DFT results

compound  space group  system  method  remark  result
AlBSb<sub>2</sub>  R3m  -  SCAN  -  mean density of states in a window of roughly ±0.2 eV centred on E<sub>F</sub> 0.037 states/eV per atom
C<sub>12</sub>H<sub>9</sub>NOS<sub>2</sub>  P2<sub>1</sub>/c  at 1 GPa  rVV10  doubtful: the cell isn't fully relaxed  hole effective mass m<sub>h</sub>* harmonically averaged over directions 1.633 m_0
PtAgCuAl  Pmmm  biaxially strained by -1.6% in the (001) plane  DFT (LDA)  -  cell volume per atom 14 Å3/atom
PdZrF6  R-3  at 3 GPa  DFT-PBEsol  -  cell volume per atom 13 Å3/atom
Sc<sub>4</sub>Po<sub>3</sub>Te  Pm-3m  -  PET-MAD-S 1.6 (machine-learned potential)  -  B<sub>0</sub> 58 GPa
CrVZrN<sub>3</sub>  P3m1  biaxially strained by +1.5% in the (0001) plane  DFT-r2SCAN  -  mean density of states in a window of roughly ±0.2 eV centred on E<sub>F</sub> 0.450 states/eV per atom; spin polarization around the Fermi energy 53.11 %; highest spin moment of any atom 2.581 Bohr magnetons
Ni2Cu7Sn3  Imm2  -  HLE17  -  mean density of states in a window of roughly ±0.4 eV centred on E<sub>F</sub> 0.317 states/eV per atom
Cr<sub>2</sub>Co<sub>8</sub>In<sub>5</sub>Ga  I4/mmm  -  PBEsol+DMFT  -  max. long-lived d moment (PM state) 2.338 Bohr magnetons; largest instantaneous d-electron local moment 2.958 Bohr magnetons
HgSb<sub>2</sub>SeSCl<sub>2</sub>  Cm  biaxially strained by +2% in the (100) plane  DFT (LDA)  doubtful: it relaxed to a cell whose proportions differ from the given one's by over 8%  cell volume per atom 26 Å3/atom
TiNiCuAl  P-3m1  -  DFT-HSE06  -  enthalpy of formation -0.4 eV/atom
PbSnTeSe  Pmm2  ε_[100] = -1.5%, uniaxial  DFT-HSE06  -  unit-cell edge length a 4.347 Å; unit-cell edge length b 6.284 Å; lattice parameter c 9.195 Å; D<sub>calc</sub> 7.040 g/cc; average nearest-neighbor distance 2.989 Å; smallest first-neighbour distance of tellurium 3.055 Å
W<sub>3</sub>GaC<sub>2</sub>  P6<sub>3</sub>/mmc  -  r2SCAN+rVV10  doubtful: it includes the strain energy of another functional's geometry  enthalpy of formation 0.2 eV/atom
YbPt5  Cm  -2% biaxial strain in the (001) plane  DFT-PBEsol  -  longest Pt–neighbour distance in the first coordination sphere 3.345 Å; strain component in the direction normal to (001) 1.881 %
LaBiO2Te  P21/m  -  DFT-r2SCAN  -  median of the optical transition energies 4.516 eV
Ce<sub>3</sub>FeIn  Pm-3m  -  PET-OMat-S (machine-learned potential)  -  enthalpy of formation -0.2 eV/atom
Pb<sub>3</sub>CdSe<sub>4</sub>  Amm2  at 3 GPa  M08-SO  -  computed band gap E<sub>g</sub> 2.6 eV